compound; case; theory; remark; energy of segregation from the middle of the slab (negative if exothermic) [eV per Si]
unsupported 6-cation-layer (111) slab cleaved from ferroelectric o-ZrO2 (Pca21); polar axis c, 1×2 cell, with 2 × (OH⁻ added on the positive face and H⁺ added on the negative face), doped with 1 Si for Zr per 92 Å² cell, dopants in the outermost cation layer at the polarization's negative face; r²SCAN+rVV10; this method missed its lab check; -1.466